Calculated properties

- zinc-blende InP (space group F4̄3m, cubic), O at the P position neighboring Be at the In position, charge +2, Cs symmetry, local vibrational mode: the 5th highest of 8 found about its light atoms: r²SCAN fractional contribution to the mode kinetic energy from a P neighbour 1.60 Å away from the O of the defect 0.53, KE(defect Be)/KE(mode) 0.08, mode KE fraction on one P at 2.16 Å from defect Be (higher of 2 values) 0.07, kinetic energy fraction of the mode localized on the smaller contributor of the 2 P neighbors at 2.16 Å from the defect Be 0.07, KE(defect O)/KE(mode) 0.05, fraction of the mode's kinetic energy on a nearby In atom (larger contribution of 2 such atoms) 0.03
- alpha-GaN, F interstitial neighboring Si at the Ga position, charge 0, Cs symmetry, local vibrational mode: the 8th highest of 10 found about its light atoms, in a phonon gap: r²SCAN (remark: further local modes may be missing) KE(defect Si)/KE(mode) 0.33, fraction of the mode's kinetic energy on an N atom 1.83 Å from the defect's Si (larger fraction of 2 such atoms) 0.14, fraction of the mode's kinetic energy on an N atom 1.83 Å from the defect's Si (smaller fraction of 2 such atoms) 0.13, fraction of the mode's kinetic energy on one N atom 1.84 Å from the defect Si atom 0.09, fraction of the mode's kinetic energy on one N atom 1.85 Å from the defect Si atom 0.07, KE(defect F)/KE(mode) 0.03
- hexagonal La2O3 (space group P-3m1), Al on La's site next to Zr on La's site, charge +1, C1 but nearly Cs symmetry, local vibrational mode: the highest of 4 found about its light atoms: r²SCAN fraction of the mode's kinetic energy on one O atom 1.80 Å from the defect Al atom 0.38, KE(defect Al)/KE(mode) 0.30, fraction of the mode's kinetic energy on one O atom 1.77 Å from the defect Al atom 0.11, fraction of the mode's kinetic energy on an O atom 1.81 Å from the defect's Al (larger fraction of 2 such atoms) 0.07, fraction of the mode's kinetic energy on an O atom 1.81 Å from the defect's Al (smaller fraction of 2 such atoms) 0.06, angle of the mode eigenvector to the crystallographic c axis at the defect's aluminum atom 40 deg
- 2H-AlN, N self-interstitial neighboring B at the Al position, charge +2, Cs symmetry, local vibrational mode: the highest of 5, shared by the defect's N and B: r²SCAN KE(defect N)/KE(mode) 0.55, KE(defect B)/KE(mode) 0.38, mode localization by kinetic energy fraction on the more strongly participating of 2 N neighbors 1.42 Å from the defect's N 0.03, mode localization by kinetic energy fraction on the more weakly participating of 2 N neighbors 1.42 Å from the defect's N 0.03, angle of the mode eigenvector to the crystallographic c axis at the defect's nitrogen atom 55 deg
- α-Al2O3 (space group R-3c), N on O's site next to Zr on Al's site, charge -1, C1 symmetry, local vibrational mode: the only one: r²SCAN (remark: may lie within the host's longitudinal optical band) KE(defect N)/KE(mode) 0.66, fraction of the mode's kinetic energy on one Al atom 1.82 Å from the defect N atom 0.07, fraction of the mode's kinetic energy on one Al atom 1.85 Å from the defect N atom 0.02, angle of the mode eigenvector to the crystallographic c axis at the defect's nitrogen atom 45 deg
- polar orthorhombic HfO₂ (space group Pca2₁, orthorhombic), Si at the Hf position neighboring Si at the Hf position, charge -2, C1 symmetry, local vibrational mode: the 6th highest of 7: r²SCAN (remark: may lie within the host's longitudinal optical band) mode KE fraction on one nearby O 0.28, fraction of the mode's kinetic energy on one O atom 1.68 Å from the defect Si atom 0.12, fraction of the mode's kinetic energy on the defect Si atom that is farther from its nearest O 0.08, fraction of the mode's kinetic energy on one O atom 1.69 Å from the defect Si atom 0.06, fraction of the mode's kinetic energy on the defect Si atom that is closer to its nearest O 0.05, fraction of the mode's kinetic energy on one O atom 1.66 Å from the defect Si atom 0.04
- cubic ZnSe, Li at the Zn position neighboring In at the Zn position, charge 0, Cs symmetry, local vibrational mode: the 2nd highest of 3: r²SCAN KE(defect Li)/KE(mode) 0.94, mode KE fraction on one Se at 2.46 Å from defect Li (higher of 2 values) 0.03, kinetic energy fraction of the mode localized on the smaller contributor of the 2 Se neighbors at 2.46 Å from the defect Li 0.03, angle between ⟨110⟩ and the displacement of the defect Li atom 4 deg